Computed values

[r2SCAN+rVV10//rev-vdW-DF2] reaction CO* → C* + O* on Si-terminated PtSi(011) (axes b < a < c) (remark: the same calculation in rev-vdW-DF2 missed its lab check; the surface itself rearranges; a much lower path may exist): barrier height from the adsorbed reactant to the transition state = 2.41 eV, transition-state energy relative to the gas-phase reactant = 1.63 eV
[scalar-relativistic ωB97M-V] an isolated pair of neutral Rb and Pd atoms, lowest electronic state found, spin-unrestricted (remark: unlike r2SCAN's): excess of α over β electrons at an interatomic distance of 0.4 Å = 3
[r2SCAN + one-dimensional multiphonon theory with HSE06 coupling] monoclinic Ga2O3, As at the O position (As_O), O sublattice position coordinated by 3 Ga atoms, mean separation 1.91 Å, total spin magnetization 1 μB (charge state +2), 0 μB (charge state +1), metastable state of the +1 defect (remark: one charge is never the lowest (negative U); the host also self-traps holes; the repulsion is overstated; such values missed their lab check badly, and real capture can be far faster): σp (direct multiphonon, 300 K, q = +1) = 6.7e-21 cm²
[r2SCAN on r2SCAN+rVV10 geometries] (101) face of alpha-cristobalite SiO2 carrying 4.9 hydroxyls per square nanometre as single silanols, Ta atom (in C10H31N5Ta; bonded to 5 N, and to O of the surface) of reacted Ta(NMe2)5 (turned into C10H31N5Ta (with H from the slab, on O)), at a coverage of 0.61/nm² (remark: other products may be lower): Bader effective charge of tantalum in the ground state = 2.69 e, Bader charge of Ta with the core hole (hole charge included) = 2.40 e, gain in QTAIM electron population of the adsorbate due to the core hole (exaggerates the charge transfer) = 0.20
[PBEsol (partly with r2SCAN force constants) + T-matrix and Boltzmann transport] 4H-SiC in P6_3mc, #186, Pt at the C position (Pt_C), 4H polytype, quasi-cubic C site, charge q = 0, defect density 1 × 10²⁰ cm⁻³, orientation-averaged (remark: the same calculation in r2SCAN missed its lab check; from a small supercell, whose images affect the defect strongly): phonon thermal conductivity at 300 K with mean free paths limited to 20 nm by boundary scattering = 22.9 W m-1 K-1, phonon thermal conductivity at 300 K with mean free paths limited to 100 nm by boundary scattering = 44.5 W m-1 K-1, phonon thermal conductivity at 300 K with mean free paths limited to 1000 nm by boundary scattering = 64.0 W m-1 K-1
[DD-PBE0] interstitially incorporated O2 molecule in amorphous indium-zinc oxide (In:Zn molar ratio of 1:1), cavity-adjacent position occupied in the 0 charge state by spin-triplet O2, both O atoms uncoordinated by metal (remark: a learned potential made the glass; not checked against measurements, and a related check on crystals missed; one site in one model): effective Hubbard correlation energy U of the defect = 0.49 eV
[PBE0-D3(BJ)] gas-phase reaction Sn(SiCl3)Cl3 → SnCl3 + SiCl3: bond dissociation energy at 298 K (as an enthalpy) = 242.2 kJ/mol, ΔS(298 K, 1 bar) for the reaction = 183 J/(mol K)
[HSE06 on r2SCAN geometries] amorphous In-Ga oxide (In:Ga = 2:1), In atom (bonded to 5 O and 1 H; to 6 O without the defect; 1.96 Å from the defect) at an O vacancy holding two H (charge +2; as one H on metal and a hydroxyl; the missing O was bonded to 3 In and 1 Ga; nearest metals In at 2.1 Å, Ga at 2.1 Å, In at 2.4 Å, In at 2.6 Å and In at 3.3 Å) (remark: such values missed their lab check, which had only other elements; a learned potential made the glass; the sign means little, as η is near 1): C_Q (e²qQ/h) of ¹¹⁵In = 148 MHz
[r2SCAN+rVV10] ZnEt2 adsorbed on GaN(0001), with NH2 on three in four of the top Ga atoms and NH3 on the rest, coverage 0.95 per nm², intact (remark: the slab has an unscreened polarization field): smallest interatomic distance between non-bonded adsorbate Zn and surface N atoms = 2.93 Å, largest adsorption-induced change in Zn-C bond length = 0.011 Å
[rev-vdW-DF2] Hf(OtBu)4 adsorbed on TiN(111), with a full layer of O in the places of the next N, coverage 0.68 per nm², intact (remark: an idealized termination; a bond of the surface opens): shortest O(adsorbate)-Ti(surface) bond length = 2.02 Å
[HISS] cubic diamond (C), substitutional Mo (Mo_C), spin magnetic moments of 2 and 1 μB in charge states 0 and -1, respectively: generalised configuration coordinate offset ΔQ between the 0 and -1 charge states = 0.18 amu^½ Å, largest atomic displacement between the 0 and -1 charge states = 0.01 Å
[ωB97M-V//ωB97X-D3(BJ)] the gas-phase dissociation Ga(CH2tBu)Cl2⁻ → GaCl2⁻ + CH2tBu (remark: not checked against measurements): dissociation energy (T = 0 K) = 1.20 eV
[ωB97X-D3(BJ)] gaseous W(SiMe3)F5⁻, doublet, anion of: pentafluoro(trimethylsilyl)tungsten: least positive Hirshfeld spin population of any fluorine atom = 0.00, maximum Hirshfeld atomic spin population for F = 0.07
[PBEsol on rescaled RPBE geometries] Co in P6_3/mmc, #194, N interstitial (N_i), FM, most stable site, N with 6 Co neighbors, N chemical potential from NH3/H2 (remark: the same calculation in RPBE missed its lab check on heats of solution): dissolution energy neglecting zero-point vibrations = 1.33 eV, dissolution energy with RPBE zero-point correction = 0.93 eV
[ωB97M-V//ωB97X-D3(BJ)] gas-phase dissociation HfH(iPr)3⁺ (rearranged) → Hf(iPr)3⁺ (rearranged) + H (remark: not checked against measurements): dissociation energy (T = 0 K) = 1.19 eV
[r2SCAN+rVV10] Y2O3 (bixbyite), (111) surface, no adsorbates, top Y atom (originally bonded to 5 O) carrying 2 HCOO (the surface has 2 H on its O atoms), 1.94 nm² supercell (remark: a state may be metastable): atomic charge of Y from Bader analysis = 2.21 e, total Bader charge of the ligands = -1.71 e, outward displacement of the Y atom = 0.03 Å, shortest bond distance from the Y atom to the surface = 2.12 Å, number of bonds anchoring the yttrium atom to the surface that remain = 4
[r2SCAN+rVV10] hydroxylated monoclinic ZrO2(-111), with 4.5 bridging OH per nm², tetrakis(dimethylamido)zirconium adsorbed on a full inhibitor layer of (dimethylamino)trimethylsilane (bound by SiMe3(NMe2) + H* → SiC3H9* + C2H7N; 3.0 per nm²), less one molecule per cell,, 1.33 nm² cell: minimum C(molecule)–Zr(surface) distance = 2.80 Å, minimum N(molecule)–Zr(surface) distance = 2.34 Å, minimum Zr(molecule)–O(surface) distance = 2.21 Å, Zr height of the precursor above the pristine layer's top heavy atom = -0.6 Å, net charge of the adsorbed molecule by Bader charge analysis = 0.09 e
[RPBE//rev-vdW-DF2] the reaction Al(C2H5)3Cl* + RhCl2* → Al(C2H5)2Cl* + Rh(C2H5)Cl2* on Al/Rh-terminated RhAl(110) (remark: the saddle is only one stage's, and another may be higher; DFT didn't follow the whole path): energy barrier measured from the isolated adsorbed reactants = 0.94 eV
[r2SCAN+rVV10] monoclinic (P21/c) Hf0.5Zr0.5O2 with Gd on 12.5% of the cation sites and compensating vacancies on 3.12% of the O sites, stress-free, one quasi-random Hf14Zr14Gd4O62 cell: monoclinic β angle = 98.8 deg, cell volume per cation = 35.48 Å3
[r2SCAN+rVV10] amorphous SiOC (9 at.% C, no H, modeled as Si42C10O64), reaction Si-C + H2 → Si-H + H-C of one molecule with one Si-C bond, at one 1.89 Å bond picked as typical, with the attacked Si bonded to 3 O and 1 C, and the leaving C to 4 Si at angles of 107°, 114° and 117° to the bond, at the transition state (remark: the glass is a bond-switching model; other bonds change too): ν_imag (rest of the glass frozen) = 1083 cm^-1, r(Si_attacked–C_leaving) = 2.34 Å, distance between the attacked Si and the attacking H of the molecule = 1.65 Å, H–H separation between the attacking and transferring atoms of the molecule = 1.07 Å, distance of the transferred hydrogen atom from the leaving carbon atom = 1.33 Å
[HSE06+rVV10 on r2SCAN+rVV10 geometries] one Mo atom on substrate-free graphene with a hexagonal six-atom vacancy whose 6 undercoordinated edge atoms are exchanged for N (remark: the same calculation in r2SCAN+rVV10 missed its lab check): −ΔE_ads at the most stable site, relative to the free atom = 4.95 eV, ΔE_min (ref. adatom on pristine sheet) = -4.68 eV
[ωB97X-D3(BJ)] RuO4 + H2O → RuO3(OH)2 (addition, gas phase) (remark: a species has a lower, rearranged form): separation in the product of the hydrogen and oxygen atoms whose bond was cleaved = 1.95 Å, Mayer bond order of the broken H-O bond in the product = 0.00, r(Ru–O) for the bond formed in the product = 1.94 Å, Mayer bond order of the new Ru-O bond in the product = 0.90, r(H–O) for the bond formed in the product = 0.97 Å, Mayer bond order of the new H-O bond in the product = 0.94
[r²SCAN] Al3Sc in Pm-3m, #221, L12, pulled along [110], free to relax laterally and in shear: stored elastic energy at 1% elongation = 1.0 meV atom⁻¹, stored elastic energy at 2.5% elongation = 6.0 meV atom⁻¹, stored elastic energy at 5% elongation = 21.7 meV atom⁻¹, stored elastic energy at 7.5% elongation = 43.3 meV atom⁻¹, stored elastic energy at 10% elongation = 67.1 meV atom⁻¹, stored elastic energy at 12.5% elongation = 92.1 meV atom⁻¹
[ωB97M-V/SMD//B3LYP-D4] the aqueous cleavage of the Si-N bond of SiH(NH2)2-NHSiH3 (a cluster model of hydrogen-rich nitride or polysilazane) by acid hydrolysis with H3O⁺, 3 further explicit waters, etchant at 1 mol/L, associative path (remark: this method missed its lab check; in ωB97M-V/SMD it lies below a neighboring minimum, so is no barrier from that side): Gibbs free energy change from the isolated reactants to the second transition state (hydrogen transfer) at 25 °C = -17.3 kJ/mol, ΔG‡ of TS3 (step with 2 H transfers) with respect to the separated reactants at 25 °C = -7.8 kJ/mol
[r2SCAN+rVV10] tetragonal (P42/nmc) HfO2 doped with 6.25 at.% Ce (cation basis), in-plane lattice fixed to the polar phase's (001) plane at 0% biaxial strain, most stable orientation of this phase, one Hf30Ce2O64 special quasirandom structure (remark: this method missed its lab check; functionals disagree widely): εr^S (static, mean) = 86.3, ε⊥ at constant strain (4-fold axis in-plane) = 121.8, lowest principal static dielectric constant at constant strain = 18.1, intermediate principal static κ at fixed strain = 113.6, largest eigenvalue of the static dielectric tensor at fixed strain = 127.2
[LDA on r2SCAN+rVV10 geometries] 180° domain wall on (010) in ferroelectric orthorhombic Pca2_1 Hf0.5Zr0.5O2 with Si substituted for Hf at the wall, tetragonal pattern preserved, polar layers aligned, layered cation ordering alternating along c, charge state 0, defect at (0, 0, 0) in the nonpolar parent cell, one defect per 53 Å² of wall area, wall motion with O remaining inside its cation tetrahedron (remark: not checked against measurements; the defect partly reverses its neighbours): Eb (wall step through the defect, easier direction) = 0.104 eV, activation energy of the single wall step that crosses the defect, taken in the harder direction = 0.426 eV, overall energy barrier for the domain wall to pass the defect, easier direction = 1.131 eV, overall activation energy for the domain wall to cross the defect, harder direction = 1.131 eV
[r2SCAN+rVV10] Si(100)-(2×1), with one NH2 and one H on each dimer, and every NH2 on the same side of the row, full inhibitor layer of aniline (bound by aniline → C6H6N* + H*, opening a bond of the surface), 1.18 nm² cell, 2.5 molecules per nm² (remark: this layer may not form): slab HOMO energy vs. vacuum = -4.66 eV, LUMO energy of the slab relative to the vacuum level = -3.05 eV
[scalar-relativistic r2SCAN] isolated K⁰–Pd⁰ atom pair, best candidate found for the electronic ground state: highest occupied one-electron energy level at an internuclear separation of 0.6 Å = -2.11 eV, highest occupied one-electron energy level at an internuclear separation of 0.7 Å = -3.32 eV, highest occupied one-electron energy level at an internuclear separation of 0.8 Å = -3.44 eV, highest occupied one-electron energy level at an internuclear separation of 0.9 Å = -3.42 eV, highest occupied one-electron energy level at an internuclear separation of 1 Å = -3.42 eV, highest occupied one-electron energy level at an internuclear separation of 1.1 Å = -3.39 eV
[scalar-relativistic LDA] isolated F⁰–W⁰ atom pair, lowest-energy state found, with respect to the isolated atoms (remark: not checked against measurements; lacks spin-orbit coupling, which matters here): pair interaction energy at an interatomic distance of 1.4 Å = -0.469 eV, pair interaction energy at an interatomic distance of 1.5 Å = -3.548 eV, pair interaction energy at an interatomic distance of 1.6 Å = -5.296 eV
[r2SCAN ΔSCF on r2SCAN+rVV10 geometries] bare, unpassivated (110) RuAl, surface Ru atom (bonded to 6 Al and 4 Ru, and to F of the adsorbate; level with the adsorbate-free surface's top heavy atom; one of 2 alike) beside reacted SiF4 (split into F3Si (on Ru) and F (on Al and Ru)), at a coverage of 1.00/nm² (remark: its lab check passed, but had no case like this; other products may be lower): XPS chemical shift of Ru 3d5/2 from the substrate component = -0.14 eV, Ru 3d5/2 initial-state shift vs. the substrate line = 0.03 eV, Ru 3d5/2 XPS shift due to final-state effects, measured from the substrate's own peak = -0.17 eV
[RPBE + defect scattering theory] Mo3Al in Pm-3n, #223, Cu at the Mo position (Cu_Mo) (remark: not checked against measurements): residual resistivity per atomic percent in the dilute limit = 55.4 μΩ cm per at.%
[transition-state theory on ωB97M(2)//PBE0-D3(BJ)] gas-phase reaction MoCl6 + H2O → MoCl5(OH) + HCl (remark: not checked against measurements; the barrier from the reactants' complex may be much higher): log10 of the pseudo-first-order rate coefficient (s⁻¹) at 200 °C under 100 Pa of the co-reactant = -5.0, log10 of the pseudo-first-order rate coefficient (s⁻¹) at 300 °C under 100 Pa of the co-reactant = -3.5, log10 of the pseudo-first-order rate coefficient (s⁻¹) at 400 °C under 100 Pa of the co-reactant = -2.5